Computed values

With DFT-PBE, we obtain for WMo5N6 (space group C2/m) (+3% shear strain between [100] and [010]) an avg. NN distance rNN of 2.152 Å, a shortest W–X distance (X in the first shell) of 2.145 Å and a d_max from W to its first coordination shell of 2.197 Å.
Calculations on Cs2Ni2Cl3I3 (space group #8) (-0.5% [001] uniaxial strain) with DFT-PBE yield a d_max from I to its first coordination shell of 2.773 Å and a mean transverse strain ε_trans of 0.141 %.